Calculated properties

crystal, symmetry, functional, energy difference ΔE with respect to the I-4m2 ordered configuration [meV/atom]
In2AlSb3, C2221, GGA-PBEsol, -4.741